DFT results

amorphous Hf2Si2O5N2, reaction Hf-O + NH3 → Hf-NH2 + H-O of one molecule with one Hf-O bond, lowest found in a search over such bonds; rev-vdW-DF2 on r2SCAN+rVV10 geometries (remark: the same calculation in r2SCAN+rVV10 missed its lab check on reaction energies; a learned potential made the glass; the search is unsure in glasses with a metal; the attacked bond doesn't fully break); product-state energy with the free molecule plus empty glass as the zero of energy (negative = more stable) -1.41 eV
hydroxylated monoclinic HfO2(-111), with 2.3 terminal OH and 2.3 bridging OH per nm², reaction O-Si(OEt)3* + H2O → O-Si(OH)(OEt)2* + EtOH (co-reactant's ligand exchange; following O-H* + Si(OEt)4 → O-Si(OEt)3* + EtOH; the grafted Si is bonded to two O of the surface), 1.31 nm² cell; RPBE//r2SCAN+rVV10 (remark: not checked against measurements; other bonds change too); energy of the separated products relative to the separated reactants -0.17 eV; E(adsorbed products) − E(separated reactants), before desorption 0.20 eV; product desorption energy -0.37 eV
reaction AlH(N(CH3)2)* → AlH* + N(CH3)2* on Al/Cu-terminated η2-CuAl(001) (axes b < c < a); optB88-vdW//rev-vdW-DF2 (remark: this method puts whole depositions too far uphill); energy change of the surface reaction, each species adsorbed on its own 0.30 eV
Ru(C₆H₆)(chd)* → Ru(C₆H₆)* + chd* on the Ru(10-11) surface, chd: 1,3-cyclohexadiene; r2SCAN+rVV10//rev-vdW-DF2 (remark: this method puts whole depositions too far uphill; an adsorbate's ring lies on the surface, and has nearly left its metal); energy change of the surface reaction, each species adsorbed on its own -3.39 eV
bare bixbyite Y2O3(111), etch step (*Cl)2(*O)2(*OH)3YCl → the surface without it + YCl3(g) (YCl3 leaving; once the site has reacted with 3 HCl), 1.94 nm² cell; RPBE//r2SCAN+rVV10 (remark: not checked against measurements); reaction energy ΔE with the products at infinite separation 2.93 eV; desorption energy of the gas-phase product 2.68 eV
splitting of AlH(CH₃)₂* into AlH(CH₃)* and CH₃* on the aluminum-terminated (110) face of Al₃Ta already carrying 8.6 adsorbed chlorine atoms per square nanometer, surface cell area 1.4 nm²; RPBE//rev-vdW-DF2 (remark: this method puts whole depositions too far uphill; the surface itself rearranges; the layer rearranges into a lower form than its reference; an adsorbed state may be short-lived; the layer has a lower arrangement that the search missed; may include a further rebuilding of the surface); energy change of the surface reaction, each species adsorbed on its own 0.47 eV
SiBr₂N(CH₃)₂* → N(CH₃)₂* + SiBr₂* on the Mo/Si-terminated tetragonal MoSi₂(110) surface; optB88-vdW//rev-vdW-DF2 (remark: not checked against measurements); energy change of the surface reaction, each species adsorbed on its own -0.14 eV
unpassivated β-Ga₂O₃ (010) surface, etch step (*F)(*O)2(*OH)GaF2 → the surface without it + GaF3(g) (GaF3 leaving; once the site has reacted with 3 HF), 1.37 nm² surface cell; RPBE//r2SCAN+rVV10 (remark: not checked against measurements; other bonds change too; the surface is metastable, as it has a lower form); reaction energy ΔE with the products at infinite separation 1.74 eV; desorption energy of the gas-phase product 1.67 eV
the reaction CHC* → CH* + C* on Si/Ti-terminated C54-TiSi2(131) (axes a < b < c); r2SCAN+rVV10//rev-vdW-DF2 (remark: not checked against measurements; the surface itself rearranges); energy change of the surface reaction, each species adsorbed on its own -0.07 eV
bond cleavage in N₂H₄* yielding NH₂NH* and H* on the (111) facet of Ir after preadsorption of 1.2 C5H4Et per nm², surface cell area 1.61 nm²; RPBE//rev-vdW-DF2 (remark: not checked against measurements); energy change of the surface reaction, each species adsorbed on its own 0.18 eV
dissociation of adsorbed cyclo[CH(SiI₂)CHCHCHCH] into adsorbed cyclo[CH(SiI)CHCHCHCH] and adsorbed I on the Si-terminated (210) surface of HfSi (cell axes ordered b < c < a); rev-vdW-DF2 (remark: not checked against measurements); energy change of the surface reaction, each species adsorbed on its own -0.19 eV
the reaction BH* → B* + H* on Rh(100); optB88-vdW//rev-vdW-DF2 (remark: not checked against measurements); energy change of the surface reaction, each species adsorbed on its own -0.35 eV
reaction Zr(CH3O)(MeCp)* → Zr(MeCp)* + CH3O* on Si-terminated ZrSi2(021) (axes c < a < b); optB88-vdW//rev-vdW-DF2 (remark: this method puts whole depositions too far uphill); energy change of the surface reaction, each species adsorbed on its own -0.28 eV
SiCl₄* scission to SiCl₃* + Cl* on Si-terminated PtSi (011) (axis convention b < a < c) precovered by 10.1 Pt nm⁻², surface cell area 1.58 nm²; r2SCAN+rVV10//rev-vdW-DF2 (remark: not checked against measurements; the surface itself rearranges; an adsorbed state may be short-lived); energy change of the surface reaction, each species adsorbed on its own -2.15 eV
the reaction SiH2I2* → SiH2I* + I* on Co/Si-terminated CoSi(100) precovered with 3.4 CH2CHCH2 per nm², 1.17 nm² cell; optB88-vdW//rev-vdW-DF2 (remark: not checked against measurements; the layer rearranges into a higher form than its reference, and a lower one may exist; it may split as it lands); energy change of the surface reaction, each species adsorbed on its own -0.86 eV
the reaction Co(Me-amd)2* → Co(Me-amd)* + Me-amd* on Co/Si-terminated CoSi2(110), Me-amd: N,N'-dimethylacetamidinate; optB88-vdW//rev-vdW-DF2 (remark: this method puts whole depositions too far uphill); energy change of the surface reaction, each species adsorbed on its own -2.38 eV
OH-terminated α-cristobalite SiO₂(101) with 4.9 OH nm⁻² as single silanols, reaction In-O-H* + SiCl4 → In-O-SiCl3* + HCl (next cycle's ligand exchange; following O-H* + InMe3 → O-InMe2* + CH4 and then O-InMe2* + H2O → O-InMe(OH)* + CH4 and then O-InMe(OH)* + H2O → O-In(OH)2* + CH4; the grafted In is bonded to one O and one OH of the surface), 1.63 nm² supercell; RPBE//r2SCAN+rVV10 (remark: not checked against measurements; other bonds change too; the starting surface has a lower form); reaction energy with reactants and products at infinite separation -0.24 eV; energy of reaction with all products still adsorbed, relative to the isolated reactants -0.25 eV; gaseous product desorption energy 0.01 eV
reaction Al(EtCp)Cl* → Al(EtCp)* + Cl* on Al-terminated Ni2Al3(10-11); r2SCAN+rVV10//rev-vdW-DF2 (remark: this method puts whole depositions too far uphill); energy change of the surface reaction, each species adsorbed on its own -0.26 eV
reaction Al(N(CH3)2)2(dmap)* → Al(N(CH3)2)2* + dmap* on Al-terminated NiAl(100), dmap: 1-dimethylamino-2-propoxide; RPBE//rev-vdW-DF2 (remark: this method puts whole depositions too far uphill); energy change of the surface reaction, each species adsorbed on its own -0.41 eV
Ge(110) capped by a monolayer of H, one on each topmost Ge, etch step F(g) → F (on the site's own Ge), with the surface's Ge-Ge parted (the first reaction of F• near the Ge-Ge chain bond of (*Ge)(*GeH)GeF2; once the site has reacted with 1 HF), 1.36 nm² surface cell; RPBE//r2SCAN+rVV10 (remark: not checked against measurements); reaction energy with the separated reactants as the zero of energy -3.64 eV
4H-SiC(0001) with hydrogen surface termination, reaction Cl(g) + H* → HCl(g) (abstraction by a radical) at a surface Si atom, 0.98 nm² supercell; RPBE//r2SCAN+rVV10 (remark: not checked against measurements); reaction energy with reactants and products at infinite separation -0.79 eV; energy of reaction with all products still adsorbed, relative to the isolated reactants -0.79 eV; gaseous product desorption energy 0.01 eV
dissociation of adsorbed CH₃CH₂OH into adsorbed CH₂CH₂OH and H on CH₂CHCHCH₂-precovered Mo(110) (1.8 CH₂CHCHCH₂ per nm²), surface cell area 1.12 nm²; RPBE//rev-vdW-DF2 (remark: not checked against measurements; the layer has a lower arrangement that the search missed); energy change of the surface reaction, each species adsorbed on its own -0.05 eV
otherwise H-covered InN(0001), reaction AlCl3(g) + NH2* → NH(AlCl2)* + HCl(g) (exchange with a surface group; the two bonds swap partners) at a surface In atom, H on three top atoms in four, a neighbouring In bears H, 1.30 nm² cell; RPBE//r2SCAN+rVV10 (remark: not checked against measurements; other bonds change too; the surface rearranged as it relaxed); energy of the separated products relative to the separated reactants 0.34 eV; E(adsorbed products) − E(separated reactants), before desorption 0.38 eV; product desorption energy -0.03 eV
OH-terminated anatase TiO₂(001) with 4.7 terminal OH groups per nm², reaction O-H* + Ti(OtBu)4 → O-Ti(OtBu)3* + tBuOH (first ligand exchange), 1.28 nm² surface cell; r2SCAN+rVV10 (remark: not checked against measurements); energy of the separated products relative to the separated reactants -1.21 eV
SiH₃CH₃* scission to SiH₂CH₃* + H* over Ni-terminated δ-phase Ni₂Si (100) (lattice axes b < a < c) carrying 7.6 preadsorbed CH₃ per nm², surface cell area 1.05 nm²; optB88-vdW//rev-vdW-DF2 (remark: not checked against measurements; the surface itself rearranges; the layer rearranges into a higher form than its reference, and a lower one may exist; the search may have missed a lower arrangement of the layer); energy change of the surface reaction, each species adsorbed on its own 0.19 eV
β-Si₃N₄(0001) with NH₂ and NH coverages of 6.0 and 6.0 nm⁻², etch step (*N)2(*NH)Si(OH) + HCl(g) → (*N)2(*NH)SiCl + H2O(g) (HCl replacing OH), 1.50 nm² surface cell; RPBE//r2SCAN+rVV10 (remark: not checked against measurements); ΔE_rxn with reactants and products at infinite separation 0.29 eV; reaction energy ΔE_r (free reactants to adsorbed products, desorption excluded) 0.25 eV; desorption energy of the gas-phase product 0.04 eV
the reaction Si3H8* → SiH3SiH2SiH2* + H* on Si-terminated Mo3Si(110) precovered with 5.9 I per nm², 1.35 nm² cell; rev-vdW-DF2 (remark: not checked against measurements; it may split as it lands); energy change of the surface reaction, each species adsorbed on its own 0.38 eV
amorphous Si₂N₂O network, reaction Si-N + CH3OH → Si-OCH3 + H-N of one molecule with one Si-N bond, lowest located in a site search for this bond type; PBE0-D3(BJ) on r2SCAN+rVV10 geometries (remark: the same calculation in r2SCAN+rVV10 missed its lab check on reaction energies; a learned potential made the glass; the attacked bond doesn't fully break); product-state energy with the free molecule plus empty glass as the zero of energy (negative = more stable) -0.93 eV
elementary step CH₃C(O)CHC(CH₂)O* → CH₃CCHC(CH₂)O* + O* on the Al/Cu-terminated θ-CuAl₂(101) surface; RPBE//rev-vdW-DF2 (remark: not checked against measurements); energy change of the surface reaction, each species adsorbed on its own -0.52 eV
the reaction Al(N(CH3)2)2(MeCp)* → Al(N(CH3)2)(MeCp)* + N(CH3)2* on Al-terminated D023-ZrAl3(110); r2SCAN+rVV10//rev-vdW-DF2 (remark: this method puts whole depositions too far uphill); energy change of the surface reaction, each species adsorbed on its own -0.71 eV
NH₂/H-terminated AlN(10-10) (one NH₂ per surface Al, one H per surface N), reaction N-H* + N-Al(NH2)2* → (N)2Al(NH2)* + NH3 (condensation; following N-H* + AlMe3 → N-AlMe2* + CH4 and then N-AlMe2* + NH3 → N-AlMe(NH2)* + CH4 and then N-AlMe(NH2)* + NH3 → N-Al(NH2)2* + CH4; the grafted Al is bonded to one N and one NH2 of the surface), 0.93 nm² supercell; HSE06-D3(BJ)//r2SCAN+rVV10 (remark: not checked against measurements; may be largely strain); reaction energy ΔE with the products at infinite separation 2.68 eV; energy of reaction to the adsorbed products, without desorption 0.32 eV; gaseous product desorption energy 2.36 eV
breakup of Al(acac)* into adsorbed Al and adsorbed acac on Al/Ru-terminated RuAl(110), acac: acetylacetonate; optB88-vdW//rev-vdW-DF2 (remark: this method puts whole depositions too far uphill); energy change of the surface reaction, each species adsorbed on its own 0.59 eV